{"formula": "amorphous InGaZnO4 of low density (5.24 g/cm³)", "case": "O atom (neighbours Ga at 1.85 Å (which has 4 O), Zn at 1.93 Å (4 O), In at 2.17 Å (6 O); 3.27 Å from the defect) at an O vacancy (charge 0; the missing O was bonded to 1 Ga and 2 Zn; nearest metals Ga at 1.6 Å, Zn at 1.7 Å, Zn at 2.1 Å, Zn at 2.9 Å and Ga at 3.0 Å), 1 eV broadening, energy scale calibrated to ZnO's measured peak", "xc": "r2SCAN with half a core hole", "remark": "not checked against measurements; a learned potential made the glass; includes a lasting rearrangement of the glass", "peak cross-section of the O K-edge absorption (1st of 3 peaks) [Mb]": 1.28, "peak cross-section of the O K-edge absorption (2nd of 3 peaks) [Mb]": 0.46, "peak cross-section of the O K-edge absorption (3rd of 3 peaks) [Mb]": 0.47}